Calculated properties

a-InGaZnO4 cooled at a rate of 3 × 10¹² K/s, O atom (of those within 4 Å) whose 1s level changes most at an O vacancy (charge 0) / LAK with a full core hole on r2SCAN geometries (remark: such values missed their lab check; a learned potential made the glass; some sites may ionize in a larger cell; some sites include a lasting rearrangement of the glass) / centroid of the O K-edge absorption (over 528 to 548 eV, with 1 eV broadening, calibrated to ZnO's measured peak, mean over the 5 sites where it's bonded to 1 In and 2 Ga) 538.81 eV / centroid of the O K-edge absorption (over 528 to 548 eV, with 1 eV broadening, calibrated to ZnO's measured peak, mean over the 6 sites where it's bonded to 1 In, 1 Ga and 1 Zn) 538.59 eV / shift of the onset of the O K-edge absorption (relative to the same atom without the defect, mean over 31 sites) -0.37 eV / shift of the onset of the O K-edge absorption (relative to the same atom without the defect, lowest of 31 sites) -1.11 eV / shift of the onset of the O K-edge absorption (relative to the same atom without the defect, highest of 31 sites) 0.23 eV / scatter (1σ) of the shift of the onset of the O K-edge absorption (over 31 sites) 0.30 eV